crystal	case	method	remark	result
In-Zn-O in the amorphous phase (In:Zn at. ratio 2:1)	O atom (bonded to 3 In; 2.93 Å from the defect) at two interstitial H from a split H2 (charge 0; as one H on metal and a hydroxyl; the metals nearest to either H are Zn at 1.6 Å, Zn at 1.7 Å, In at 2.6 Å, Zn at 2.6 Å and In at 2.6 Å)	LAK on r2SCAN geometries	such values missed their lab check; a learned potential made the glass	¹⁷O C_Q -2.85 MHz
Ga-Zn-O in the amorphous phase (Ga:Zn at. ratio 2:1)	O atom (bonded to 2 Ga and 1 Zn; 3.41 Å from the defect) at an O vacancy (charge +2; the missing O was bonded to 2 Ga and 1 Zn; nearest metals Zn at 1.9 Å, Ga at 1.9 Å, Ga at 3.0 Å, Zn at 3.3 Å and Ga at 3.5 Å)	DFT-r2SCAN	such values missed their lab check; a learned potential made the glass	¹⁷O C_Q 5.65 MHz; quadrupolar asymmetry parameter η_Q 0.79
amorphous In-Ga oxide (In:Ga = 1:1)	O atom (bonded to 2 In and 2 Ga at 2.00 to 2.36 Å), defect-free, quenched sample 6	r2SCAN with semicore states	such values missed their lab check; a learned potential made the glass	¹⁷O C_Q -3.43 MHz
In-Ga-O in the amorphous phase (In:Ga at. ratio 2:1)	O atom (bonded to 2 In and 2 Ga; 3.91 Å from the defect) at an O vacancy (charge +2; the missing O was bonded to 3 In; nearest metals In at 2.2 Å, In at 2.3 Å, In at 2.5 Å, In at 3.4 Å and In at 3.4 Å)	HSE06 on r2SCAN geometries	such values missed their lab check; a learned potential made the glass	¹⁷O C_Q -1.40 MHz
In-Zn-O in the amorphous phase (In:Zn at. ratio 1:1)	O atom (bonded to 3 In and 1 Zn; to 4 In without the defect; 2.15 Å from the defect) at an O vacancy (charge +2; the missing O was bonded to 3 In and 1 Zn; nearest metals Zn at 1.8 Å, In at 2.5 Å, In at 2.7 Å, In at 2.7 Å and Zn at 3.0 Å)	DFT-r2SCAN	such values missed their lab check; a learned potential made the glass; includes a lasting rearrangement of the glass; the sign means little, as η is near 1	¹⁷O C_Q 1.13 MHz; quadrupolar asymmetry parameter η_Q 0.99
amorphous phase of In-Ga-Zn-O with 2:1:3 cation stoichiometry	O atom (bonded to 1 In and 3 Zn at 1.98 to 2.14 Å), non-defective cell, melt-quench realization 6	r2SCAN with semicore states	such values missed their lab check; a learned potential made the glass	¹⁷O C_Q 2.27 MHz
a-InGaZnO4 (cooling rate 270 K/ps)	O atom (bonded to 3 In and 1 Ga; 3.69 Å from the defect) at an O vacancy with one H 4.0 Å away (charge +1; as H on metal; the missing O was bonded to 1 In and 2 Zn; the metals nearest to the vacant site are Zn at 1.8 Å, In at 2.2 Å, Zn at 2.3 Å, In at 2.8 Å and Ga at 3.1 Å)	HSE06 on r2SCAN geometries	such values missed their lab check; a learned potential made the glass; includes a lasting rearrangement of the glass	¹⁷O C_Q 2.22 MHz
amorphous phase of In-Ga-Zn-O with 1:3:6 cation stoichiometry	O atom (neighbours Ga at 1.89 Å (which has 4 O), Zn at 2.00 Å (4 O), In at 2.15 Å (5 O), Zn at 2.16 Å (3 O); 2.4 Å from the defect) at an O vacancy (charge 0; the missing O was bonded to 1 Ga and 3 Zn; nearest metals Zn at 1.5 Å, Ga at 2.2 Å, Zn at 2.4 Å, Zn at 2.6 Å and Ga at 3.1 Å)	LAK on r2SCAN geometries	such values missed their lab check; a learned potential made the glass; it may ionize in a larger cell	¹⁷O C_Q -2.44 MHz; quadrupolar asymmetry parameter η_Q 0.69
amorphous phase of In-Ga-Zn-O with 5:1:6 cation stoichiometry	O atom (bonded to 1 In, 1 Ga and 2 Zn; 3.16 Å from the defect) at an O vacancy holding one H (charge -1; as H on metal; the missing O was bonded to 1 In, 1 Ga and 2 Zn; nearest metals Ga at 1.5 Å, Zn at 1.9 Å, In at 2.0 Å, Zn at 2.7 Å and Zn at 2.8 Å)	LAK on r2SCAN geometries	such values missed their lab check; a learned potential made the glass; it may ionize in a larger cell; metals trap two of the electrons, and in HSE06 such forms are almost never as stable as charge +1	¹⁷O C_Q -2.98 MHz
amorphous phase of In-Ga-Zn-O with 1:2:1 cation stoichiometry	O atom (bonded to 1 In, 2 Ga and 1 Zn; 3.21 Å from the defect) at an O vacancy (charge 0; the missing O was bonded to 1 In and 2 Ga; nearest metals Ga at 1.6 Å, Ga at 1.6 Å, In at 2.9 Å, Ga at 3.1 Å and Zn at 3.1 Å)	DFT-r2SCAN	such values missed their lab check; a learned potential made the glass	¹⁷O C_Q 1.52 MHz; quadrupolar asymmetry parameter η_Q 0.78
In-Ga-O in the amorphous phase (In:Ga at. ratio 3:1)	O atom (bonded to 3 In and 1 Ga at 1.88 to 2.33 Å), non-defective cell, melt-quench realization 7	r2SCAN with semicore states	such values missed their lab check; a learned potential made the glass	¹⁷O C_Q 2.73 MHz
amorphous In-Zn oxide (In:Zn = 5:1)	O atom (bonded to 2 In and 2 Zn; to 1 In and 2 Zn without the defect; 3.58 Å from the defect) at interstitial H (charge -1; as H on metal; nearest metals In at 1.9 Å, In at 1.9 Å, In at 3.2 Å, In at 3.2 Å and In at 3.5 Å)	HSE06 on r2SCAN geometries	such values missed their lab check; a learned potential made the glass; usually not the lowest form at this charge; includes a lasting rearrangement of the glass; the sign means little, as η is near 1	¹⁷O C_Q -3.16 MHz